r2SCAN+U run on monoclinic Co₂K₂O₃ (C2) finished: volume = 17.9 Å³ per atom
DFT-r2SCAN run on Si: silicon with 3 N and 1 Si added, in charge state +1, structure 88b0df finished: energy from the start = -0.64 eV
DFT-HSE06 run on 2H-molybdenum disulfide (P6₃/mmc) finished: theoretical band gap = 1.47 eV
r2SCAN+rVV10 run on KCoS2 (P63/mmc), (10-12) surface, another cut, no spin (remark: may be polar) finished: surface energy = 0.83 J/m²
r2SCAN+rVV10 run on monoclinic Ca₂Cl₆Se₃Sr₄ (C2/m) finished: formation energy = -2.63 eV per atom
DFT-r2SCAN run on K2ZnF4 (I4/mmm) finished: density = 3.41 g/cm³, energy above competing phases = -5 meV/atom, cohesive energy = 3.83 eV/atom
DFT-r2SCAN run on SmRu2Be2 (I4/mmm) (remark: 4f moments left out; the magnetic order is undecided) finished: magnetic moment = 0.08 μB per atom
DD-r2SCANH with spin-orbit coupling run on PbSb2O6 (P-31m) finished: excess of the least direct gap over the band gap by DD-r2SCANH = 0.39 eV
DFT-r2SCAN run on AcPdPbBi (P4/nmm) finished: magnetic moment = 0.00 μB per atom
NEVPT2 run on orthorhombic BaF₅Ga (P2₁2₁2₁) finished: energy of Cr³⁺'s ⁴T2 band = 2.04 eV, energy of Cr³⁺'s ⁴T1(F) band = 3.10 eV
VASP (PBEsol) run on WS2 with 25% MoS2, doped with 10^17.5 cm⁻³ Ti, grown at 1025 °C with anion share 1 (remark: an upper limit) finished: log10 of the compensating charge per cm³ = 12
r2SCAN+rVV10 run on cubic PbPdY (F4̄3m) finished: volume = 24.6 Å³ per atom
HSE (32% exact exchange) run on Sn point defect in the Al₂₆Ga₂₀B₂N₄₈ host finished: energy over the unstrained binaries = 82 meV per cation
r2SCAN+rVV10 run on hexagonal BrClGd (P6₃mc) finished: exfoliation energy = 13.3 meV/Å², exfoliation energy without the dispersion term = 2.1 meV/Å²
Our DFT code (PBE-D4) run on Cd ZIF with CH3 at position 2 and Br at 4 and 5 finished: stiffness under even strain = 5.16 GPa, static permittivity = 2.49, largest sphere that fits = 9.88 Å
effective-mass theory with HSE06 parameters and dopant level run on magnesium-doped GaP with a dopant concentration of 1×10¹³ cm⁻³ under an applied strain of +0.6% finished: binding energy = 43.5 meV